Simulation summary

compound; system; theory; remark; transition-state energy (relative to the separated reactants) [eV]; activation barrier (from the adsorbed state) [eV]; shift of the transition-state energy by the inhibitor (inhibited less uninhibited surface, each at its best site) [eV]; reaction energy (from the separated reactants to the adsorbed products) [eV]; reaction energy (from the separated reactants to the separated products) [eV]
amorphous SiO2 surface with an OH density of 4.1 nm⁻²; "reaction Mo(CO)6 → Mo(CO)5* + CO at a full inhibitor layer of acetic acid (bound by AcOH + OH* → C2H3O2* + H2O; 3.4 per nm²), less one molecule per cell,, A = 1.45 nm² per cell"; optB88-vdW//r²SCAN+rVV10; "not checked against measurements; one patch of a glass that a learned potential made; the slab has a lower form"; 0.51; 1.28; 0.36; 0.22; 0.47